First-principles data

Task: estimate the mBEEF result for a neutral P-on-In antisite (site 4 of 4) in In7NP6 (Imm2) (28-atom cell, from the pure elements) (remark: doubtful: it includes the strain energy of another functional's geometry).
Answer: formation energy 1.62 eV

Task: estimate the PET-MAD-S 1.6 (machine-learned potential) result for a neutral Ta vacancy defect in Ti2TaNbC3 (R3m, #160) (28-atom simulation cell, with respect to the elemental phases).
Answer: formation energy 6.47 eV